Task: estimate the PBEsol+U+V (U and V by linear response) result for α-MnSO4.
Answer: PBEsol+U+V max. site moment 4.24 μB

Q: What does PBEsol+U+V (U and V by linear response) give for CsNi3F12 (P-3) (element: Ni)?
A: The PBEsol+U+V max. site moment is 2.14 μB.

Q: What does PBEsol+U+V (U and V by linear response) give for LiCaFeF6 (P312)?
A: The PBEsol+U+V max. site moment is 3.95 μB.

Task: estimate the PBEsol+U+V (U and V by linear response) result for BaFe(SO4)2 (R-3).
Answer: PBEsol+U+V max. site moment 3.52 μB

Task: estimate the PBEsol+U+V (U and V by linear response) result for SrFe(SO4)2 (P-1).
Answer: PBEsol+U+V max. site moment 3.47 μB

Task: estimate the PBEsol+U+V (U and V by linear response) result for NaMnCl4 (R-3) (element: Mn).
Answer: PBEsol+U+V max. site moment 3.95 μB

Task: estimate the PBEsol+U+V (U and V by linear response) result for MnCrCl6 (C2) (element: Mn).
Answer: PBEsol+U+V max. site moment 4.02 μB